Computed values

TPSS run on orthorhombic TaNb₂HfO₈ (space group Pmmm, No. 47) finished: density of states within about 0.4 eV of the Fermi level = 0.442 states/eV per atom
GGA-PBEsol run on tetragonal LaZnGa₃ (space group I4mm, No. 107) finished: density of states within about 0.4 eV of the Fermi level = 0.270 states/eV per atom